DFT results

crystal  case  functional  remark  molecular adsorption energy (negative if bound) [eV]
amorphous SiO2 with 4.1 OH per nm²  tricarbonyl(trimethylenemethane)ruthenium adsorbed on a full inhibitor layer of (dimethylamino)trimethylsilane (bound by SiMe3(NMe2) + H* → SiC3H9* + C2H7N; 2.8 per nm²), 1.45 nm² cell  optB88-vdW//r2SCAN+rVV10  not checked against measurements; one patch of a glass that a learned potential made; the slab has a lower form  -0.72